Calculated properties

Task: estimate the GLLB-SC result for Sc₂Ge₂S₅ (space group P3̄m1).
Answer: CBM effective mass 0.40 m0

Task: estimate the r2SCAN+D3(BJ) result for ordered In₀.₅Ga₀.₅P₀.₅Sb₀.₂₅As₀.₂₅ (space group Pm).
Answer: CBM effective mass 0.07 m0

Task: estimate the GGA-PBEsol result for Zn₆S₂Se₃Te (space group Pm).
Answer: CBM effective mass 0.11 m0

Q: What does GGA-PBEsol give for ordered AlAs₀.₇₅P₀.₂₅ (space group P4̄3m)?
A: The CBM effective mass is 0.30 m0.

Task: estimate the PBE+D3(BJ) result for ordered In₀.₅Ga₀.₅Se (space group P6₃mc).
Answer: CBM effective mass 0.08 m0

Q: What does PBE+D3(BJ) give for ordered Hf₀.₄Zr₀.₆S₂ (space group C2/m) (remark: doubtful: differences from other cells or methods may come from unequal k-meshes, smearings or other settings)?
A: The CBM effective mass is 0.59 m0.

Task: estimate the optB88-vdW result for a two-dimensional (2D) nanosheet of aluminum chloride (AlCl₃) (space group C2/m) (3 layers).
Answer: CBM effective mass 1.38 m0

Task: estimate the RPBE result for CaMgWMoO₈ (space group I4̄).
Answer: CBM effective mass 2.04 m0

Q: What does r2SCAN+rVV10 give for In5GaTe2Se4 (space group Cm)?
A: The CBM effective mass is 0.09 m0.

Q: What does r²SCAN give for ordered Cd₀.₅Mg₀.₁₂₅Zn₀.₃₇₅Te (space group I4̄m2)?
A: The CBM effective mass is 0.12 m0.

Q: What does revPBE give for BaNCSI (space group P21/m)?
A: The CBM effective mass is 1.18 m0.

Q: What does revPBE+D3(BJ) give for Ag₂Bi₂TeSCl₄ (space group Amm2)?
A: The CBM effective mass is 0.34 m0.

Task: estimate the revPBE result for rocksalt NaBr (space group Fm3̄m).
Answer: CBM effective mass 0.35 m0

Task: estimate the r²SCAN result for thallium indium sulfide (TlInS₂) (space group I222) (remark: doubtful).
Answer: CBM effective mass 0.38 m0

Task: estimate the PBE+D3(BJ) result for a sheet of Sn3Se2S4 (space group P-1) (2 layers) (remark: doubtful).
Answer: CBM effective mass 0.36 m0

Q: What does r²SCAN give for ilmenite-type LiTaO3 (space group R-3)?
A: The CBM effective mass is 2.84 m0.

Q: What does PBE+D3(BJ) give for MgCdZn3O5 (space group Cm)?
A: The CBM effective mass is 0.15 m0.

Q: What does r²SCAN give for barium lead hafnium oxide (BaPbHf₂O₆) (space group P4/mmm)?
A: The CBM effective mass is 0.68 m0.

Q: What does DFT-LDA give for a two-dimensional (2D) nanosheet of ε-InSe (space group P6̄m2) (1 layer)?
A: The CBM effective mass is 0.17 m0.

Q: What does GGA-PBEsol give for yttrium scandium aluminum oxide (YScAl₂O₆) (space group Imm2)?
A: The CBM effective mass is 1.43 m0.

Task: estimate the GGA-PBE result for W₂MoTeO₁₂ (space group P1).
Answer: CBM effective mass 0.76 m0

Q: What does MS2 give for In₂AlAs₂Sb (space group P3m1)?
A: The CBM effective mass is 0.03 m0.

Task: estimate the GGA-PBEsol result for aluminum niobium oxide (AlNbO₄) (space group Cmmm).
Answer: CBM effective mass 0.84 m0

Q: What does GGA-PBEsol give for ordered Al₀.₅In₀.₃Ga₀.₂As (space group Pm)?
A: The CBM effective mass is 0.05 m0.

Q: What does rev-vdW-DF2 give for ordered Sn₀.₅Ge₀.₅Se₀.₅Te₀.₅ (space group Pm) (remark: doubtful: the gap is so narrow that the bands may be inverted)?
A: The CBM effective mass is 0.22 m0.

Q: What does GGA-PBEsol give for ordered Mg₀.₅Cd₀.₅Ga₂O₄ (space group F4̄3m)?
A: The CBM effective mass is 0.24 m0.

Task: estimate the GGA-PBE result for ordered ZrSi₀.₅Ge₀.₅O₄ (space group Pmmm).
Answer: CBM effective mass 0.38 m0

Task: estimate the DFT-LDA result for Y₂Ni₂SiTe (space group R3m).
Answer: CBM effective mass 0.52 m0

Task: estimate the PBEsol+D3 result for Zn3SeTe2 (space group P3m1).
Answer: CBM effective mass 0.09 m0

Q: What does GGA-PBE give for Ge2NPO (space group Cc)?
A: The CBM effective mass is 0.27 m0.

Task: estimate the WC result for a two-dimensional (2D) nanosheet of BN (space group P6̄m2) (1 layer) (remark: doubtful).
Answer: CBM effective mass 0.93 m0

Q: What does LDA (VWN) give for ordered W₀.₅Mo₀.₅SSe (space group Cm)?
A: The CBM effective mass is 0.57 m0.